A sodium interstitial defect in α-aluminum oxide was studied in r²SCAN, where its distance from the Na atom to its nearest neighbour, O (charge +1) equals 2.03 Å. A sodium interstitial defect in rutile tin dioxide (space group P4$_{2}$/mnm) was studied in HSE06, where its distance from the Na atom to its nearest neighbour, O (charge +1) equals 2.02 Å. Within DD-RSH-CAM, sodium substituting for magnesium in magnesium aluminate spinel (space group Fd$\bar{3}$m) is found to have a distance from the Na atom to its nearest neighbour, O (charge +1) of 2.05 Å, a displacement of the Na atom from the lattice site (charge +1) of 0.01 Å, a distance from the Na atom to its nearest neighbour, O (charge 0) of 2.06 Å, a displacement of the Na atom from the lattice site (charge 0) of 0.04 Å, a distance from the Na atom to its nearest neighbour, O (charge -1) of 2.08 Å and a displacement of the Na atom from the lattice site (charge -1) of 0.00 Å. Within DD-RSH-CAM, sodium substituting for gallium in corundum-type gallium(III) oxide is found to have a distance from the Na atom to its nearest neighbour, O (charge -2) of 2.11 Å and a displacement of the Na atom from the lattice site (charge -2) of 0.11 Å. Na on Zn's site in wurtzite ZnO (space group P63mc) was studied in r²SCAN (remark: this charge state isn't settled), where its distance from the Na atom to its nearest neighbour, O (charge 0) equals 2.18 Å and its displacement of the Na atom from the lattice site (charge 0) equals 0.03 Å. A sodium interstitial defect in wurtzite beryllium oxide was studied in HSE06, where its distance from the Na atom to its nearest neighbour, O (charge +1) equals 1.89 Å. Sodium substituting for hafnium in polar orthorhombic hafnia (space group Pca2$_{1}$) was studied in r²SCAN, where its distance from the Na atom to its nearest neighbour, O (charge -1) equals 2.07 Å, its displacement of the Na atom from the lattice site (charge -1) equals 0.24 Å, its distance from the Na atom to its nearest neighbour, O (charge -2) equals 2.18 Å and its displacement of the Na atom from the lattice site (charge -2) equals 0.07 Å. A sodium interstitial defect in ferroelectric lithium niobate was studied in HSE06 (remark: the guest may have taken a host atom's site; this charge state isn't settled), where its distance from the Na atom to its nearest neighbour, O (charge +1) equals 2.16 Å and its distance from the Na atom to its nearest neighbour, O (charge 0) equals 2.16 Å.